Computed values

Task: estimate the LDA result for a (110)-cut slab of LaSe (ca. 8 Å thick, outermost lanthanum exchanged for lead).
Answer: density of states within about 0.2 eV of the Fermi energy 0.587 states/eV per atom

Task: estimate the LDA result for orthorhombic InSb [Pmmn].
Answer: density of states within about 0.2 eV of the Fermi energy 0.394 states/eV per atom and average electron speed at the Fermi level 11.74 10⁵ m/s

Task: estimate the PBE result for tetragonal NbRu2Ti [P4/mmm].
Answer: density of states within about 0.2 eV of the Fermi energy 0.750 states/eV per atom and average electron speed at the Fermi level 3.543 10⁵ m/s

Task: estimate the PBEsol result for a (010)-cut slab of Cu2Ni (≈11-Å-thick layer).
Answer: density of states within about 0.2 eV of the Fermi energy 0.782 states/eV per atom

Q: What does rev-vdW-DF2 give for a (11-20)-oriented 2H-Ag surface (5.9 Å slab) (remark: doubtful)?
A: The density of states within about 0.2 eV of the Fermi energy is 0.437 states/eV per atom.

Task: estimate the LDA result for rhombohedral Ga2Li3 [R-3m].
Answer: density of states within about 0.2 eV of the Fermi energy 0.182 states/eV per atom

Q: What does PBE+D3(BJ) give for trigonal As2BaSrZn [P3m1] (remark: doubtful)?
A: The density of states within about 0.2 eV of the Fermi energy is 0.151 states/eV per atom.

Q: What does PBE give for a (001)-oriented orthorhombic Cu4Pt surface [Immm] (19.5 Å slab)?
A: The density of states within about 0.2 eV of the Fermi energy is 0.372 states/eV per atom.

Task: estimate the revPBE result for a (001)-oriented NaCl-type BiY surface (12.7 Å slab).
Answer: density of states within about 0.2 eV of the Fermi energy 0.142 states/eV per atom

Task: estimate the PBEsol result for tetragonal ordered Ta0.5Nb0.5C [P4/mmm].
Answer: density of states within about 0.2 eV of the Fermi energy 0.332 states/eV per atom and average electron speed at the Fermi level 8.647 10⁵ m/s

Task: estimate the optB88-vdW result for monoclinic Al6Co [C2/m].
Answer: density of states within about 0.2 eV of the Fermi energy 0.438 states/eV per atom

Q: What does PBE+D3(BJ) give for the (0001) surface of Ga13C2 [R-3m] (11.9 Å film)?
A: The density of states within about 0.2 eV of the Fermi energy is 0.256 states/eV per atom.

Task: estimate the PBE result for the (10-10) surface of Ti3CN2 [P-3m1] (10.5 Å film).
Answer: density of states within about 0.2 eV of the Fermi energy 0.405 states/eV per atom

Q: What does PBE give for a (0001)-oriented trigonal GeSiTa surface [P3_212] (4.4 Å slab)?
A: The density of states within about 0.2 eV of the Fermi energy is 0.518 states/eV per atom.

Task: estimate the PBEsol result for rock-salt YAs [Fm-3m].
Answer: density of states within about 0.2 eV of the Fermi energy 0.117 states/eV per atom

Task: estimate the PBE result for tetragonal Al2CoNi [P4/mmm].
Answer: density of states within about 0.2 eV of the Fermi energy 0.463 states/eV per atom, average electron speed at the Fermi level 4.876 10⁵ m/s, DOS spin polarization near EF 19.14 % and maximum atom-resolved spin moment 0.519 μ_B